Computed values

r2SCAN+rVV10 gives a Sr-on-Ba substitution (SrBa) (site 2 of 3) in Ba3LaTi4O12 in P4/mmm, no. 123 (1/6 substitution) a DOS near E_F (about ±0.4 eV) of 0.194 states/eV per atom.
BEEF-vdW predicts that Nb6WMo5 in Immm has a calculated energy gap of 0.00 eV.
DFT-PBEsol predicts that a neutral Cu antisite on the Ge site (CuGe) in Cu5Ge in Cmmm, no. 65 (36-site supercell) has a DOS near E_F (about ±0.4 eV) of 0.323 states/eV per atom.
DFT-HSE06 predicts that the (001) surface of YMnGe in P4/nmm (14.3 Å film) has a DOS near E_F (about ±0.2 eV) of 0.251 states/eV per atom, a spin polarization near the Fermi level of -44.11 % and a highest spin moment of any atom of 3.897 μB.
DFT-PBEsol predicts that a (10-10) surface slab of Sc3RuPt2 (thickness ≈ 12 Å, indexed as {211} in the underlying cubic cell) has a DOS near E_F (about ±0.2 eV) of 0.509 states/eV per atom.
DFT-HSE06 gives Be2SnSiAs4 in I-4 a calculated energy gap of 1.35 eV.
DFT (LDA) predicts that Nb substituting for Te (site 2 of 2) in Ag2Te2O7 in Imma (1 in 8) has a DOS near E_F (about ±0.4 eV) of 0.341 states/eV per atom.
PET-OMat-S (machine-learned potential) predicts that the Fe3Co3Ni (110) surface in I4mm, no. 107 (slab thickness = 8.7 Å) has a surface energy of 2.53 J m⁻².
DFT-r2SCAN predicts that neutral B at an interstitial site (B(i)) in MnPd14Ag in P4/mmm, no. 123 (32-site supercell) has a maximum host-atom displacement of 0.090 Å.
mBEEF gives a Cd-on-Al substitution (CdAl) (3-fold site) in Hf2Al2Si2C5 in R3m, no. 160 (1/8 substitution) (remark: doubtful: it includes the strain energy of another functional's geometry) a substitution energy of 4.54 eV.
DFT-r2SCAN gives the LuCuAs2 (100) surface in P4/nmm, no. 129 (slab thickness = 7.6 Å) a work function Φ of 4.18 eV.
HISS predicts that HCoOCl in P63mc has a calculated energy gap of 5.54 eV.
PBEsol+D3(BJ) gives K2Rb3AuO2Te in Pmm2, no. 25 a m_h* (harmonic average over directions) of 1.692 m_0 and an E_mix (ref. K5AuO2Te and Rb5AuO2Te, both P4/mmm) of 7.655 meV atom⁻¹.
DFT-HSE06 gives the SrMgSn (001) surface in Pnma, no. 62 (slab thickness = 17.5 Å) a calculated min. direct gap of 0.337 eV.
DFT-r2SCAN gives the ZrRhZnIn (110) surface in F-43m, no. 216 (slab thickness = 9.1 Å) a surface energy of 1.46 J m⁻².
HSE06+D3 predicts that an atomically thin sheet of ordered In0.5Ga0.5Se in Pmm2, no. 25 (number of layers: 1) has a conduction band minimum below the vacuum level of 3.85 eV.
rVV10 predicts that a Li-on-In substitution (LiIn) (site 1 of 2) in γ-indium monoselenide in R3m, no. 160 (doped with 25% lithium) has a mean dopant-site bond length (CN = 4) of 2.565 Å and a volume change per atom of -10.68 %.
SOGGA predicts that a (0001) surface slab of Ni2Sn3 (thickness of about 11 Å, with substitution of the outermost Ni by Pd) has a work function Φ of 3.99 eV.
OFR2 predicts that Fe substituting for Rh (4-fold site) in YRh6Si4 in P-6m2 (1 in 18) (remark: doubtful: it includes the strain energy of another functional's geometry) has a substitution energy of 1.42 eV.
DFT-PBEsol gives GaNbO4 (gallium niobate) in P2/c, no. 13 an effective mass of electrons of 1.05 m_0.
DFT-HSE06 predicts that the CaMg2Cu2 (100) surface in I4/mmm, no. 139 (slab thickness = 4.2 Å) (remark: doubtful) has a DOS near E_F (about ±0.2 eV) of 0.371 states/eV per atom.
r2SCAN+SOC predicts that the (110) surface of Ir2AuZn3 in P4/mmm (8.7 Å film) (remark: doubtful: it includes the strain energy of another functional's geometry) has a surface energy of 1.57 J m⁻².
optB88-vdW gives Na2ZnSi2O6 in Fdd2, no. 43 a calculated widest band gap in the vicinity of the Fermi level of 4.145 eV and a calculated ε(lowest unoccupied) − ε(highest occupied) of 4.145 eV.
DFT-PBEsol gives a neutral Sc monovacancy (VSc) (4-fold site) in Sc4SbS2 in P21/m, no. 11 (28-atom cell, μ_i = μ_i(pure element)) (remark: doubtful: it relaxed to a cell whose proportions differ from the given one's by over 8%) an E_f of 2.06 eV.